Computed values

CH3NHCHCH2* dissociation to CH3NHCCH2* + H* at the (111) surface of nickel by rev-vdW-DF2 → C-H separation at the saddle point for the dissociating bond 1.70 Å, ν‡ (magnitude of the imaginary frequency, fixed slab) 818 1/cm, q_Bader(ads) at the TS -0.23 e, zero-point vibrational energy correction to the forward reaction barrier -0.17 eV
reaction Rh(hfac)(CO)2* → Rh(CF3C(O)CC(CF3)O)(CO)2* + H* on Rh(111), hfac: hexafluoroacetylacetonate by rev-vdW-DF2 → C-H separation at the saddle point for the dissociating bond 1.58 Å, ν‡ (magnitude of the imaginary frequency, fixed slab) 881 1/cm, q_Bader(ads) at the TS -0.91 e, zero-point vibrational energy correction to the forward reaction barrier -0.17 eV
dissociation of adsorbed CH3NH into CH2NH* and H* on Al-terminated θ-CuAl2(001) by rev-vdW-DF2 (remark: the barrier may be too low, as DFT didn't follow the whole path) → C-H separation at the saddle point for the dissociating bond 2.05 Å, ν‡ (magnitude of the imaginary frequency, fixed slab) 123 1/cm, q_Bader(ads) at the TS -0.93 e, zero-point vibrational energy correction to the forward reaction barrier -0.16 eV
reaction Ir(acac)3* → Ir(CH3C(O)CC(CH3)O)(acac)2* + H* on Ir(111) precovered with 3.7 NH per nm², 1.61 nm² cell, acac: acetylacetonate by rev-vdW-DF2 (remark: the layer rearranges into a higher form than its reference, and a lower one may exist; the search may have missed a lower arrangement of the layer) → C-H separation at the saddle point for the dissociating bond 1.49 Å, ν‡ (magnitude of the imaginary frequency, fixed slab) 785 1/cm, q_Bader(ads) at the TS -0.76 e, zero-point vibrational energy correction to the forward reaction barrier -0.20 eV
surface dissociation step CH3CHC* + * → CH2CHC* + H* on N/Ti-terminated TiN(100) by rev-vdW-DF2 → C-H separation at the saddle point for the dissociating bond 1.58 Å, ν‡ (magnitude of the imaginary frequency, fixed slab) 859 1/cm, q_Bader(ads) at the TS -0.25 e, zero-point vibrational energy correction to the forward reaction barrier -0.15 eV
reaction (Cp)* → cyclo[CCHCHCHCH]* + H* on Si-terminated C49-TiSi2(021) (axes a < c < b) by rev-vdW-DF2 → C-H separation at the saddle point for the dissociating bond 1.65 Å, ν‡ (magnitude of the imaginary frequency, fixed slab) 912 1/cm, q_Bader(ads) at the TS -1.12 e, zero-point vibrational energy correction to the forward reaction barrier -0.18 eV
elementary step cyclo[CH(CH3)CH2CH2CH2CH2]* → cyclo[C(CH3)CH2CH2CH2CH2]* + H* over Si-terminated PtSi(011) (lattice parameters b < a < c) by rev-vdW-DF2 (remark: further bonds break past the saddle) → C-H separation at the saddle point for the dissociating bond 1.96 Å, ν‡ (magnitude of the imaginary frequency, fixed slab) 187 1/cm, q_Bader(ads) at the TS -0.28 e, zero-point vibrational energy correction to the forward reaction barrier -0.22 eV
surface dissociation step CHC* + * → C2* + H* on Ni/Si-terminated NiSi(111) by rev-vdW-DF2 (remark: the surface itself rearranges) → C-H separation at the saddle point for the dissociating bond 1.85 Å, ν‡ (magnitude of the imaginary frequency, fixed slab) 613 1/cm, q_Bader(ads) at the TS -2.22 e, zero-point vibrational energy correction to the forward reaction barrier -0.16 eV